Simulation summary

formula	space group	case	method	calculated band gap [eV]
monoclinic Ca<sub>3</sub>Ag<sub>2</sub>F<sub>8</sub>	P2/m, monoclinic	(100)-oriented surface, 13.3-Å-thick slab	PBEsol	1.8